With r²SCAN+rVV10, we obtain for the reaction Si-O + NH3 → Si-NH2 + H-O of one molecule with one Si-O bond in amorphous Y2Si2O7 network (at one 1.65 Å bond selected for low product energy, attacked Si coordinated by 4 O, leaving O by 1 Si and 2 Y, its other bonds at 92° and 122° to the breaking bond) (remark: this method missed its lab check on reaction energies; a learned potential made the glass; other bonds change too; the search is unsure in glasses with a metal) a free energy change of the reaction at 25 °C with every gaseous species at 1 bar of 0.59 eV, a free energy change of the reaction at 400 °C with every gaseous species at 1 bar of 1.25 eV and a free energy change of the reaction at 900 °C with every gaseous species at 1 bar of 2.10 eV.